* Si, complex formed by a monovacancy and an interstitial oxygen atom, charge +1, spin 1/2, about C2v symmetry, nucleus: Si with 4 Si at 2.35 to 2.38 Å, 3.63 Å from the atom with the most spin, mean of 2 alike: r²SCAN on HSE06 geometries local spin population from Voronoi analysis 0.015 electrons